At the DFT-HSE06 level, a B–P defect pair (BSi–PSi) in 3C-carborundum [F-43m] shows a pair binding energy (EF at the VBM, positive means attraction) of 0.11 eV, a pair binding energy (EF at midgap, positive means attraction) of 0.51 eV, a pair binding energy (EF at the CBM, positive means attraction) of 0.51 eV and a pair binding energy (neutral pair from neutral constituents, positive means attraction) of 2.34 eV.
According to DFT-HSE06, a P–F defect pair (P_Si–F_i) in zinc-blende Si0.5Ge0.5 (an ordered alloy) (remark: P_Si–F_i(+2) can rearrange into a lower defect; P_Si(+1) can rearrange into a lower defect; F_i(+1) can rearrange into a lower defect; F_i can rearrange into a lower defect) has a pair binding energy (EF at the VBM, positive means attraction) of -0.28 eV.